DFT results

(010) orthorhombic Sc3CoAg2 surface (Cmmm), slab thickness = 20.5 Å by PBEsol -> DOS within ~0.2 eV of EF 0.793 states/eV per atom